pyrite-type platinum diarsenide | DFT (r2SCAN) | calculated bandgap: 0.35 eV [expt.: band gap = 0.55 eV]
Ti3Se5Te (space group P3m1) | r2SCAN+D3(BJ) | calculated bandgap: 0.00 eV
MgEu (space group Pm3̄m) | DFT (r2SCAN) | calculated bandgap: 0.00 eV
Sb2Se2Te (space group R3m), on the lattice of Ga2Se2Te | PBE+D3(BJ) | calculated bandgap: 0.00 eV